Simulation summary

reconstructed amorphous SiO$_2$ with free OH, plus 0.7 HCl per nm², recoil ejection of Cl from the surface, individual trajectory of chlorine recoiling perpendicularly outward from 0.33 Å below the slab's highest atom, initial kinetic energy 6.906 eV, 1 Cl–Si bond to the surface, 0 K, 1.45 nm² cell by r²SCAN molecular dynamics (remark: a learned potential made the glass) -> surface-normal KE of Cl (t = 104.74 fs) 0.69 eV
Cl/Al(110) at a coverage of 4.4 atoms/nm², recoil ejection of Cl from the surface, individual trajectory of chlorine recoiling perpendicularly outward from the very top of the slab, initial kinetic energy 4.973 eV, 1 Cl–Al bond to the surface, 0 K, 0.90 nm² cell by r²SCAN molecular dynamics -> surface-normal KE of Cl (t = 116.24 fs) 0.70 eV